{"compound": "H-decorated Σ5 (210)[001] symmetric tilt GB in face-centred cubic Cu", "system": "solute coverage of 1.17 nm⁻²", "method": "RPBE", "remark": "the same calculation in r2SCAN missed its lab check", "impurity segregation energy at its preferred segregation site, relative to its preferred site in bulk copper (negative if bound) [eV]": -0.21}